Calculated properties

According to DFT-r2SCAN, La6CuAg5 [Cmmm, No. 65] has a N(EF) of 0.79 per eV per atom.
According to DFT-r2SCAN, Ni6RhGe [C2/m, No. 12] has a N(EF) of 1.05 per eV per atom.
At the DFT-r2SCAN level, Fe6Ga [R-3m, No. 166] shows a N(EF) of 0.44 per eV per atom.
According to r2SCAN+rVV10, Tm6CoBi2 [P-62m, No. 189] has a N(EF) of 0.47 per eV per atom.
At the DFT-r2SCAN level, Ca8Mg2Sn [Immm, No. 71] shows a N(EF) of 0.66 per eV per atom.
At the DFT-r2SCAN level, Y5CuPb3 [P63/mcm, No. 193] shows a N(EF) of 0.67 per eV per atom.
At the DFT-r2SCAN level, TiRu3Ga2 [P4/mmm, No. 123] shows a N(EF) of 0.65 per eV per atom.
According to DFT-r2SCAN, Y3InAl3 [C2/m] has a N(EF) of 0.53 per eV per atom.
According to r2SCAN+rVV10, CoTaTe2 [P21/c] has a N(EF) of 0.21 per eV per atom.
At the DFT-r2SCAN level, Ti5Al3 [Cmmm, No. 65] shows a N(EF) of 0.69 per eV per atom.
According to r2SCAN+rVV10, PuTe3 [Cmcm, No. 63] has a N(EF) of 0.40 per eV per atom.
According to DFT-r2SCAN, MgCu2-type PrOs2 has a N(EF) of 1.14 per eV per atom.
According to r2SCAN+rVV10, AuAsTe2 [P4/mmm, No. 123] has a N(EF) of 0.45 per eV per atom.
According to DFT-r2SCAN, Na3Pd3In2 [P-62m, No. 189] has a N(EF) of 0.39 per eV per atom.
According to DFT-r2SCAN, Zn5Al [Cmmm] has a N(EF) of 0.30 per eV per atom.
According to DFT-r2SCAN, Zr2PdZn2 [P4/mbm, No. 127] has a N(EF) of 0.70 per eV per atom.